Simulation summary

| Compound | Case | Theory | Remark | Computed band gap [eV] |
|---|---|---|---|---|
| wurtzite AlN | (0001) film at 0% biaxial strain | G0W0@r2SCAN on r2SCAN+rVV10 geometries | the same calculation in HSE06 missed its lab check | 6.42 |
| NaCl-type MgO–BeO superlattice with (110) orientation | repeat unit of 7 + 1 cation layers, cell fully relaxed in Pm symmetry | HSE06 on r2SCAN+rVV10 geometries | not checked against measurements | 6.62 |